crystal  space group  theory  volume per atom [Å³ per atom]
Ti$_3$NiSi$_4$  Pmc2$_1$, No. 26  PET-MAD-S 1.6 (machine-learned potential)  14.2